Computed values

(100) orthorhombic SnAg3 surface, thickness t = 9.8 Å by GGA-PBEsol (remark: doubtful: it includes the strain energy of another functional's geometry) => surface energy 0.80 J/m²
Ni2In3 (P-3m1), (0001) surface, 5.4 Å film by r²SCAN => work function 4.41 eV